- ZrIr6Al5 in Cmmm: DFT-r2SCAN unscreened intraband plasma energy 4.66 eV, minimum Drude plasma frequency over polarization directions 3.35 eV, energy of the lowest-lying plasmon 20.85 eV, absorptance averaged over the solar spectrum in the opaque limit 47 %, visible transmittance T_vis at a film thickness of 10 nm 34 %, hyperbolic bandwidth 0.00 eV
- NiPd2As4 in C2/m: DFT-r2SCAN partial DOS of Ni 3d states at EF per eV and Ni atom 0.41, partial DOS of Pd 4d states at EF per eV and Pd atom 0.24, partial DOS of As 4s states at EF per eV and As atom 0.064, partial DOS of As 4p states at EF per eV and As atom 0.35